With DFT-HSE06, we obtain for an isolated sheet of tungsten ditelluride (WTe$_2$) an IP of 5.0 eV.